First-principles data

zinc blende ZnSe, aluminum–hydrogen complex (Al_{Zn}–H_{i}), charge 0, C3v symmetry, local vibrational mode: the 3rd highest of 3, 2-fold degenerate by HSE06 at r²SCAN's lattice => harmonic mode frequency ω (64-site supercell, Brillouin zone sampled at one point) 351 cm^-1
β-Ga2O3 (space group C2/m), Sb on Ga's site, charge +1, spin 1/2, on the Ga site with 6 O at a mean 2.00 Å, about Cs symmetry, nucleus: O with 2 Ga at 1.85 Å and 1 Sb at 2.07 Å, 2.07 Å from the atom with the most spin by HSE (remark: this charge is never the stable one) => ¹⁷O principal hyperfine coupling constant (smallest in magnitude) -145 MHz, ¹⁷O A-tensor eigenvalue of intermediate magnitude -145 MHz, ¹⁷O A-tensor eigenvalue of largest magnitude -187 MHz, A_iso^core(¹⁷O) 8.69 MHz
MgZn3Se4 (space group P-43m), Pt on Mg's site, an ordered alloy, with the pure elements as reservoirs by rev-vdW-DF2 with HSE06 band edges (remark: not checked against measurements) => energy of defect formation with the Fermi level at the gap centre 4.05 eV, equilibrium charge state for a mid-gap Fermi level 0.00 e
monoclinic ZrO2 (space group P21/c), Ge on Zr's site next to Hf on Zr's site, charge -1, spin 1/2, about C1 symmetry, nucleus: O with 1 Ge at 1.84 Å and 2 Zr at 2.10 to 2.18 Å, 1.84 Å from the atom with the most spin by PBEsol on HSE06 geometries (remark: this charge is never the stable one) => ¹⁷O A_iso -57.2 MHz, electron–nuclear dipolar coupling constant T for ¹⁷O (A∥ = A_iso + 2T) -12.1 MHz, ¹⁷O quadrupole coupling constant -4.42 MHz, local spin population from Voronoi analysis 0.078 electrons
β-phase Si3N4(0001) at coverages of 6.0 NH2 nm⁻² and 6.0 NH nm⁻², reaction N-SiH(NMe2)2* + N → N-SiH(NMe2)(NMeCH2)* + NH (hydrogen abstraction by a radical; following N-H* + SiH(NMe2)3 → N-SiH(NMe2)2* + HNMe2; the grafted Si is bonded to one NH of the surface), 1.50 nm² cell by HSE06-D3(BJ)//r²SCAN+rVV10 (remark: not checked against measurements; its electronic state is in doubt) => energy of reaction with all products still adsorbed, relative to the isolated reactants 0.05 eV, desorption energy of the gas-phase product 0.35 eV
CO2(ads) on CO-precovered Ir(211) with a CO areal density of 7.3 × 10^14 cm⁻², 1.09 nm² cell by rev-vdW-DF2 (remark: the layer rearranges into a lower form than its reference) => net QTAIM charge on the adsorbate -0.64 e, adsorption-induced work function shift Δφ 0.07 eV, maximum harmonic vibrational wavenumber of the adsorbate 1434 cm^-1
gaseous Ti(SiMe3)Cl3, name: trichloro(trimethylsilyl)titanium by binary-encounter-Bethe (BEB) theory on G0W0 levels//ωB97X-D3(BJ) (remark: not checked against measurements) => total electron impact ionisation cross-section at 70 eV 27.0 Å², total electron impact ionisation cross-section at 100 eV 25.9 Å², total electron impact ionisation cross-section at 200 eV 20.1 Å², total electron impact ionisation cross-section at 500 eV 11.5 Å², total electron impact ionisation cross-section at 1000 eV 6.94 Å²
amorphous hydrogenated silicon with 10 at.% hydrogen content (simulated as H12Si108), reaction Si-Si + HCl → Si-Cl + H-Si of one molecule with one Si-Si bond, mean over 2 typical bonds by r²SCAN on r²SCAN+rVV10 geometries (remark: barely checked against measurements; a learned potential made the glass; probably about 0.2 eV too low, to judge by coupled cluster on molecules; many such bonds gave no path; the molecule may have easier ways to react; at some sites the attacked bond doesn't fully break) => energy barrier relative to the most stable pre-reaction complex at the bond 0.20 eV